Calculated properties

Within B3LYP-D4/C-PCM, the first transition state in the aqueous cleavage of the Si-C bond of Si(OH)3-CF3 (a cluster model of a low-k film, as made or after a plasma) by water (3 further explicit waters, in pure water, associative path; at this point: Si-O forms) is found to have a distance between the central Si and the leaving C of 1.948 angstrom, a magnitude of the imaginary vibrational frequency of 100 cm-1, a r(Si–O, forming) of 2.389 angstrom and a bond angle between the attacking and departing groups of 176 °.
Within ωB97X-D3(BJ), the transition state of the gas-phase reaction RuCp2 + Si(NH2)(OSiH3)3 → Ru(NH2)Cp + Si(OSiH3)3(cyclo[CHCHCHCHCH]) (singlet path, step 2 of 2; second reactant: a molecular model of an amino group on oxide; surface modeled: silicon oxynitride) (remark: another of the model's groups binds in the highest saddle, which may lie too low) is found to have a Si-C internuclear distance for the bond formed in going from reactants to products of 1.87 angstrom and a Si-C MBO (bond formed on reaction) of 1.02.
Within B3LYP-D4/C-PCM, the first transition state in the aqueous cleavage of the Si-C bond of SiF3-CH2CH2SiH3 (a cluster model of SiC or SiCO) by F⁻ (3 further explicit waters, etchant at 1 mol/L, associative path; at this point: Si-F forms and Si-O forms) is found to have a distance between the central Si and the leaving C of 1.864 angstrom and a magnitude of the imaginary vibrational frequency of 88 cm-1.
Within B3LYP-D4/C-PCM, the intermediate in the aqueous cleavage of the Si-C bond of Si(OH)3-CF3 (a cluster model of a low-k film, as made or after a plasma) by HF2⁻ (3 further explicit waters, etchant at 1 mol/L, associative path; at this point: adduct) is found to have a distance between the central Si and the leaving C of 1.995 angstrom, an internuclear separation R(Si–F) of the new bond of 1.758 angstrom and a new bond–leaving group bond angle of 178 °.
Within B3LYP-D4/C-PCM, the first transition state of OH⁻-driven Si-C bond cleavage in water for Si(CH3)(OH)2-CH3, a cluster representing low-k organosilicate glass (OSG) (3 further explicit waters, etchant at 1 mol/L, associative path; at this point: Si-O forms) is found to have a distance between the central Si and the leaving C of 1.876 angstrom, a magnitude of the imaginary vibrational frequency of 140 cm-1, a r(Si–O, forming) of 2.396 angstrom and a bond angle between the attacking and departing groups of 82 °.
Within ωB97X-D3(BJ), the gas-phase ligand exchange SiH2ICH2CH3 + Zn(C2H5)2 → SiH2(CH2CH3)2 + Zn(C2H5)I is found to have a length of the newly formed Si–C bond in the first product of 1.88 angstrom, a MBO of the newly formed Si–C bond in product 1 of 1.06, a q_Hirshfeld(Si) in product 1 of 0.32 e, a Zn-I distance (new bond, second product) of 2.42 angstrom, a MBO of the newly formed Zn–I bond in product 2 of 1.10 and a Hirshfeld charge on Zn in the second product of 0.45 e.
the transition state for the gas-phase ligand-exchange reaction SiH(CH3)3 + SiCl(CH3)3 → SiHCl(CH3)2 + Si(CH3)4 (step 2 of 2 along the singlet reaction coordinate) was studied in ωB97X-D3(BJ), where its Si-C internuclear distance for the bond formed in going from reactants to products equals 1.93 angstrom and its Si-C MBO (bond formed on reaction) equals 0.92.
the gas-phase insertion pathway from SiCl(CH3)3 + SiF2 to CH3SiCl(CH3)SiF2CH3 was studied in ωB97X-D3(BJ), where its Si–C interatomic distance for the bond that reacts in the first reactant equals 1.86 angstrom, its Mayer bond order of the reacting Si-C bond in the first reactant equals 1.15 and its Hirshfeld charge q_Si in reactant 1 equals 0.39 e.